DFT results

r²SCAN run on a-InGaZnO4 (low density, 4.75 g/cc), O atom (bonded to 1 In and 2 Ga; 3.49 Å from the defect) at interstitial H (charge +1; as a hydroxyl; nearest metals Ga at 2.6 Å, In at 2.8 Å, Ga at 2.9 Å, Zn at 3.0 Å and Zn at 3.4 Å) (remark: such values missed their lab check; a learned potential made the glass) finished: electric quadrupole coupling constant C_Q of the O-17 nucleus = 4.86 MHz, electric field gradient asymmetry parameter = 0.02
rev-vdW-DF2 run on outward oxygen transport at the (0001)-oriented ruthenium surface, O coverage 5.2 atoms/nm² (3 per cell), most weakly bound atom moving from its most stable subsurface site (depth ≤ 2.15 Å) to its most stable surface site, the rest staying adsorbed (remark: not checked against measurements) finished: Ea (overall, without ZPE) = 0.79 eV, shift in activation energy due to zero-point vibrations = -0.05 eV, pre-exponential factor at 300 °C = 1e+13 s⁻¹
r2SCAN+rVV10 run on methylated amorphous SiO2 (a model of SiOCH), with 2.8 Si-CH3 and 1.4 OH per nm², reaction [C3H8Si]H* + RuO4 → [C3H8Si]ORuO2(OH)* at a full inhibitor layer of (dimethylamino)trimethylsilane (bound by SiMe3(NMe2) + H* → SiC3H9* + C2H7N; 0.7 per nm²), 1.45 nm² cell (remark: an unconfirmed saddle; one patch of a glass that a learned potential made; the slab may have a lower form) finished: q_Bader of the reacting C atom at the transition state = -0.82 e, q_Bader of the reacting H atom at the transition state = 0.43 e
harmonic transition-state theory on r2SCAN+rVV10//rev-vdW-DF2 run on surface reaction MoO2Cl2_ads → MoO2Cl_ads + Cl_ads on Mo(110) with 7.1 × 10¹⁴ cm⁻² of preadsorbed NH, supercell area of 1.12 nm² (remark: the same calculation in rev-vdW-DF2 missed its lab check on clean surfaces' barriers; the layer rearranges into a higher form than its reference, and a lower one may exist; an adsorbed state may be short-lived; it may split as it lands; the layer has a lower arrangement that the search missed; the search may have missed a lower arrangement of the layer; may be too fast, as any rise to the separated fragments isn't counted) finished: log10 of the forward rate coefficient in s⁻¹ at 200 °C = 10.1, log10 of the forward rate coefficient in s⁻¹ at 300 °C = 10.6, log10 of the forward rate coefficient in s⁻¹ at 400 °C = 11.0
HSE run on diamond cubic Si, Ru_i center, charge +1, spin 1/2, about D2d symmetry, nucleus: Si with 4 Si at 2.33 to 2.40 Å and 1 Ru at 2.44 Å, 2.44 Å from the atom with the most spin, mean of 4 alike finished: spin-up minus spin-down electron count in the atom's Voronoi cell = 0.057 electrons, s contribution to the site's PAW-sphere spin magnetisation = 0.001 electrons, local p-channel spin population (PAW-sphere projection) = 0.025 electrons, integrated d spin density inside the atomic PAW sphere = -0.001 electrons
r²SCAN run on monoclinic HfO2, Se_O center, O site surrounded by 3 Hf atoms averaging 2.08 Å away, m_tot(q = +6) = 0 μB, m_tot(q = +5) = 1 μB, q = +5 not in its ground-state configuration (remark: it has rearranged away from the named sites; one charge is never the lowest (negative U); an unsure charge correction; the host also self-traps holes; such barriers missed their lab check, and real ones can be far lower) finished: classical barrier to hole trapping by the defect in charge state +5, from configuration-coordinate curves = 0.19 eV, non-radiative hole-capture barrier by Marcus theory, starting from charge state +5 = 0.10 eV
LAK on r2SCAN geometries run on amorphous Ga2O3, Ga atom (bonded to 4 O; 2.58 Å from the defect) at an O vacancy holding one H (charge +1; as H on metal; the missing O was bonded to 3 Ga; nearest metals Ga at 1.7 Å, Ga at 2.5 Å, Ga at 2.6 Å, Ga at 3.6 Å and Ga at 3.6 Å) (remark: such values missed their lab check; a learned potential made the glass; includes a lasting rearrangement of the glass) finished: NQCC C_Q for Ga-71 = 17.6 MHz
RPBE run on Al2O3 (R-3c), corundum-type structure, in biaxial tension in (10-10), equal strains in the plane, free along its normal (remark: past the first instability in r2SCAN) finished: mean in-plane Cauchy stress at a biaxial strain of 8.5% = 26.3 GPa, mean in-plane Cauchy stress at a biaxial strain of 9% = 26.4 GPa
ωB97M-V/SMD//B3LYP-D4 run on second transition state in the aqueous cleavage of the Si-F bond of SiF3-F by H3PO4, 3 further explicit waters, etchant at 1 mol/L, associative path; at this point: Si-O forms finished: Si-F WBO (bond to leaving group) = 0.53, IAO charge on the central Si atom = 2.05 e, leaving-fluorine IAO charge = -0.62 e, Wiberg bond index (WBI) for the incipient Si–O bond = 0.05